formula & space group & system & method & remark & substitution energy E$_{sub}$ [eV] \\
\hline
HfS$_2$Se$_2$Ta & C2/m & bromine at the sulfur position, substitution level 1/12 & r2SCAN+SOC & doubtful: it includes the strain energy of another functional's geometry & -0.16 \\
In$_3$GaAl$_2$As$_6$ & Cm & germanium incorporated on the indium sublattice (site 2 of 3), 1 in 9 & r2SCAN+SOC & doubtful: it includes the strain energy of another functional's geometry & 1.54 \\
wurtzite-derived MgGeN$_2$ & - & vanadium incorporated on the germanium sublattice, 1 in 8 & PBEsol & - & -0.67 \\
Y$_3$Au$_2$Al$_3$ & P31m & palladium incorporated on the gold sublattice, 1 in 6 & MACE-MPA-0 (machine-learned potential) & doubtful: it relaxed to a cell whose proportions differ from the given one's by over 8% & -0.07 \\
GaAl3As4 & I-42m & Cd substituting for Al (site 1 of 2), 1 in 12 & SevenNet-l3i5 (machine-learned potential) & - & 0.88 \\
Ga3AlAs4 & P21 & Zn substituting for Ga (site 3 of 3), 1 in 12 & r2SCAN+SOC & doubtful: it includes the strain energy of another functional's geometry & 0.49 \\
Ba4Sn3O10 & I4/mmm & Ta substituting for Sn (site 2 of 2), 1 in 6 & GAM & doubtful: it includes the strain energy of another functional's geometry & -2.97 \\
CaHfN$_2$ & R$\bar{3}$m & magnesium incorporated on the calcium sublattice, 1 in 16 & r2SCAN & - & 1.04 \\